DFT results

With r2SCAN+rVV10, we obtain for the band of the Si-O stretch of OH bonded to Si (mixed with the bend of OH bonded to Si; motion of the slab's own bonds; the lower in wavenumber of 2 such; one mode per cell) at the reacting site after the step O-H* + HfCl4 → O-HfCl3* + HCl on α-quartz SiO2(0001) with 9.7 geminal silanols per nm² (1.4 nm² cell) (remark: the product may have lower forms) an average length of the bonds undergoing the stretching vibration of 1.636 Å and an interatomic force constant along the bond axis, from the Cartesian Hessian of 24.9 eV/Å².
With HISS, we obtain for a Ga dangling bond (backed by three N) with added OH near the interface of HfO2 on GaN(0001) (in the GaN, 0.7 Å away from interface 1 with HfO2, gallium face (0001)) (remark: one site in one model; the site was built around H, so may be tight; a lower structure may be missing; the passivant also bonds to other atoms; its depth differs with its charge; not checked against measurements) an E_pass with O2 and H2 molecules, E_F at midgap of GaN, negative means exothermic of -3.45 eV and a passivation energy E_pass (H2O in, 1/2 H2 out, negative = exothermic) at midgap Fermi level of GaN of -0.70 eV.
With r2SCAN+rVV10, we obtain for a gain peak (mostly the symmetric C-H stretch of CH3 bonded to N) in the infrared difference spectrum (after less before, reacting groups only, field normal to the surface, 20 cm-1 line width) of the step Si-H* + Mo(NtBu)2(NMe2)2 → Si-Mo(NtBu)2(NMe2)* + HNMe2 on Si(100)-(2×1), with one H on each dimer atom (1.2 nm² cell) (remark: not checked against measurements; the product may have lower forms) a gain in integrated IR intensity per cell, taken as that of one line of matching height of 31 km/mol.
Calculations on the reaction [CH3][N]1[SiH]2[N]([CH3])[C]12[CH3]* → cyclo[C(CH3)(NCH3)N(CH3)SiH]* on Ni/Si-terminated NiSi(010) (axes b < a < c) with r2SCAN+rVV10//rev-vdW-DF2 (remark: the same calculation in rev-vdW-DF2 missed its lab check; it probably has a faster way to split; further bonds break past the saddle) yield an apparent activation energy relative to the gas-phase reactant of -3.35 eV.
With one-shot HSE06 on r2SCAN+rVV10 orbitals and geometries, we obtain for a free-standing (001) slab of antipolar orthorhombic (Pbca) Hf0.5Zr0.5O2 with 6 cation layers (indexed with a = 10.0 Å, b = 5.2 Å, c = 5.1 Å, alternating Hf/Zr planes, +3% in-plane biaxial strain, unpassivated) (remark: not checked against measurements; it may have no barrier to the lower form; only metastable) a surface energy σ (mean of both faces, relative to the equally strained crystal) of 1.43 J m-2 and an E_rel (ref. bulk m-phase, P21/c, at zero strain) of 563.7 meV per cation.
Calculations on a rutile TiO2/GeO2 (101) superlattice (bilayer period of 1 + 3 cation planes, zero-stress P21/c phase, directions indexed as in ideal rutile) with DFT-PBEsol (remark: the same calculation in r2SCAN+rVV10 missed its lab check; undoped rutile TiO2 comes out much too soft) yield a soft phonon frequency for polarization along a of 39 cm^-1, a soft phonon frequency for polarization along b of 41 cm^-1, a soft-mode frequency (E ∥ c) of 39 cm^-1, an a-axis soft-mode contribution normalized to the a-axis ionic dielectric constant of 0.91, a Δε_soft/ε_ion along b of 0.92 and a proportion of the ionic dielectric response along c arising from the soft phonon of 0.77.
Calculations on an O atom (neighbours Ga at 1.82 Å (which has 4 O), In at 2.12 Å (5 O), In at 2.14 Å (3 O); 3.41 Å from the defect) at an O vacancy holding one H (charge 0; as H on metal; the missing O was bonded to 2 In and 1 Ga; nearest metals Ga at 1.8 Å, In at 2.3 Å, Zn at 2.9 Å, In at 3.0 Å and Ga at 3.1 Å) in a-InGaZnO4 at a low density of 4.75 g/cm³ with LAK on r2SCAN geometries (remark: not checked against measurements; a learned potential made the glass; this form is never the stable one in HSE06) yield an A_iso(¹⁷O) of -95.0 MHz, a principal ¹⁷O HFCC (smallest in magnitude) of -85.0 MHz, an intermediate-magnitude principal component of the oxygen-17 hyperfine interaction of -85.0 MHz and a largest-magnitude ¹⁷O A-tensor principal component of -116 MHz.
Calculations on the P adatom on single-layer 1T-HfS2 with r2SCAN+rVV10 yield a nearest-neighbour distance to S at the saddle point for the most facile hop of 2.08 Å, a height above the topmost atom of the clean surface at the saddle point of the lowest-barrier hop of 0.86 Å, a Bader charge at the transition state of the lowest-barrier hop of 0.02 e and an abs(m_s) of the adatom from Hirshfeld partitioning, saddle point of the lowest-barrier hop of 0.32 Bohr magnetons.